| crystal | symmetry | method | frequency of the strongest IR mode [cm^-1] | intensity of the strongest IR band [km/mol] | total IR intensity [km/mol] | highest infrared-active longitudinal optical mode frequency [cm^-1] |
|---|---|---|---|---|---|---|
| tetragonal Sr2ZnGe2O7 | P-421m, No. 113 | r²SCAN | 310 | 1352 | 5840 | 863 |
| hexagonal Ba5Cr3O12F | P63, No. 173 | r²SCAN+U and HSE06 | 748 | 4211 | 13220 | 890 |